We ran vdW-DF3-opt2 on ordered Si0.5Ge1.5C3 (space group Cm) (remark: doubtful: it includes the strain energy of another functional's geometry) and found that its energy of mixing ΔE_mix (reference states: Si2C3 and Ge2C3, both in space group C2/m) is 4.474 meV/atom.